DFT results

Task: estimate the PBEsol result for IrCuK2H6 in #164.
Answer: lowest optical phonon at the zone centre (negative if imaginary) -37.98 cm⁻¹